Calculated properties

Compound	Symmetry	Functional	Result
YZr3C2S2	P3m1	r2SCAN meta-GGA	average Bader volume of Y 14.1 Å^3; average Bader volume of Zr 12.8 Å^3; average Bader volume of C 16.2 Å^3; average Bader volume of S 22.6 Å^3
RbNaSe<sub>3</sub> (rubidium sodium selenide)	Cmc2<sub>1</sub>	r²SCAN+rVV10	average Bader volume of Rb 28.1 Å^3; average Bader volume of Na 10.4 Å^3; average Bader volume of Se 35.9 Å^3
TaVO5	Pnma	r2SCAN meta-GGA	average Bader volume of Ta 9.1 Å^3; average Bader volume of V 7.8 Å^3; average Bader volume of O 17.3 Å^3
C<sub>14</sub>H<sub>14</sub>Zr	Cc	r²SCAN+rVV10	average Bader volume of Zr 12.8 Å^3; average Bader volume of C 11.5 Å^3; average Bader volume of H 6.5 Å^3
K<sub>3</sub>Ti<sub>2</sub>NbO<sub>8</sub> (potassium titanium niobium oxide)	P-3m1	r2SCAN meta-GGA	average Bader volume of K 18.9 Å^3; average Bader volume of Ti 8.4 Å^3; average Bader volume of Nb 8.9 Å^3; average Bader volume of O 16.8 Å^3
AgScGeS<sub>3</sub>	Cmcm	r2SCAN meta-GGA	average Bader volume of Ag 21.5 Å^3; average Bader volume of Sc 10.0 Å^3; average Bader volume of Ge 17.5 Å^3; average Bader volume of S 25.9 Å^3
Ni2AuAl	Pmmn	r2SCAN meta-GGA	average Bader volume of Ni 12.6 Å^3; average Bader volume of Au 20.0 Å^3; average Bader volume of Al 6.0 Å^3
Ba<sub>4</sub>SrO<sub>5</sub> (barium strontium oxide)	I4/m	r2SCAN meta-GGA	average Bader volume of Ba 24.7 Å^3; average Bader volume of Sr 18.0 Å^3; average Bader volume of O 17.6 Å^3
SrPt4B	P6/mmm	r2SCAN meta-GGA	average Bader volume of Sr 16.7 Å^3; average Bader volume of Pt 19.3 Å^3; average Bader volume of B 6.3 Å^3
KBOF<sub>2</sub>	P2<sub>1</sub>/c	r2SCAN meta-GGA	average Bader volume of K 19.1 Å^3; average Bader volume of B 1.1 Å^3; average Bader volume of O 14.6 Å^3; average Bader volume of F 15.4 Å^3
Mn<sub>2</sub>Ni<sub>3</sub>Si (manganese nickel silicide)	P6<sub>3</sub>/mmc	r2SCAN meta-GGA	average Bader volume of Mn 11.3 Å^3; average Bader volume of Ni 12.3 Å^3; average Bader volume of Si 12.1 Å^3
C<sub>8</sub>H<sub>4</sub>CaO<sub>4</sub>	P2<sub>1</sub>/c	r²SCAN+rVV10	average Bader volume of Ca 11.4 Å^3; average Bader volume of H 7.2 Å^3; average Bader volume of C 9.8 Å^3; average Bader volume of O 15.3 Å^3
Sc<sub>4</sub>Se<sub>5</sub>S	C2/m	r2SCAN meta-GGA	average Bader volume of Sc 10.7 Å^3; average Bader volume of Se 33.7 Å^3; average Bader volume of S 26.9 Å^3
Mg<sub>2</sub>Co<sub>3</sub>Sn intermetallic	R-3m	r2SCAN meta-GGA	average Bader volume of Mg 6.1 Å^3; average Bader volume of Co 18.6 Å^3; average Bader volume of Sn 25.2 Å^3
KB3N2H12	Cmcm	r2SCAN meta-GGA	average Bader volume of K 21.4 Å^3; average Bader volume of B 2.9 Å^3; average Bader volume of N 13.9 Å^3; average Bader volume of H 9.0 Å^3
FeCoAl<sub>2</sub> intermetallic	P4/mmm	r2SCAN meta-GGA	average Bader volume of Fe 17.2 Å^3; average Bader volume of Co 18.5 Å^3; average Bader volume of Al 6.0 Å^3
Pd<sub>5</sub>PtSe<sub>12</sub> (palladium platinum selenide)	C2/m	r²SCAN+rVV10	average Bader volume of Pd 15.5 Å^3; average Bader volume of Pt 17.8 Å^3; average Bader volume of Se 23.8 Å^3
La<sub>6</sub>Ni<sub>3</sub>Zn intermetallic	P2<sub>1</sub>/m	r2SCAN meta-GGA	average Bader volume of La 29.6 Å^3; average Bader volume of Ni 24.6 Å^3; average Bader volume of Zn 31.4 Å^3
TlCeMo2O8	P-3m1	r²SCAN+U	average Bader volume of Tl 29.8 Å^3; average Bader volume of Ce 19.0 Å^3; average Bader volume of Mo 11.4 Å^3; average Bader volume of O 19.8 Å^3
Pb<sub>3</sub>As<sub>2</sub>Te<sub>2</sub>S<sub>4</sub>	R-3m	r²SCAN+rVV10	average Bader volume of Pb 23.6 Å^3; average Bader volume of As 19.5 Å^3; average Bader volume of Te 36.0 Å^3; average Bader volume of S 25.8 Å^3
NaHg<sub>2</sub>AcF<sub>8</sub> (sodium mercury actinium fluoride)	P2/m	r2SCAN meta-GGA	average Bader volume of Na 8.7 Å^3; average Bader volume of Hg 18.4 Å^3; average Bader volume of Ac 20.9 Å^3; average Bader volume of F 14.9 Å^3
Sc3NiC4	Immm	r2SCAN meta-GGA	average Bader volume of Sc 9.5 Å^3; average Bader volume of Ni 12.0 Å^3; average Bader volume of C 12.1 Å^3
Sr<sub>4</sub>IrPd intermetallic	C2/c	r2SCAN meta-GGA	average Bader volume of Sr 25.8 Å^3; average Bader volume of Ir 40.0 Å^3; average Bader volume of Pd 53.3 Å^3
La<sub>5</sub>FePb<sub>3</sub> intermetallic	P6<sub>3</sub>/mcm	r2SCAN meta-GGA	average Bader volume of La 26.7 Å^3; average Bader volume of Fe 25.9 Å^3; average Bader volume of Pb 44.3 Å^3